Simulation summary

Task: estimate the HSEsol result for hexagonal Al₃BS₆ (space group P6₃).
Answer: total magnetic moment per atom 0.0 μ_B/atom

Q: What does hybrid DFT (HSE06) give for orthorhombic Cs₄KGeAs₃ (space group Pnma)?
A: The total magnetic moment per atom is 0.0 μ_B/atom.

Task: estimate the r2SCAN+rVV10 result for rhombohedral LiGa₃SnP₄ (space group R3m).
Answer: total magnetic moment per atom 0.0 μ_B/atom

Q: What does r2SCAN+U+rVV10 give for orthorhombic CuScO₃ (space group Pnma)?
A: The total magnetic moment per atom is 0.0 μ_B/atom.